1. (O<sub>2</sub>)_i in amorphous In–Ga–Zn–O (In:Ga:Zn = 5:1:3): HISS (remark: a learned potential made the glass; not checked against measurements, and a related check on crystals missed) SD of U over void-adjacent sites 0.40 eV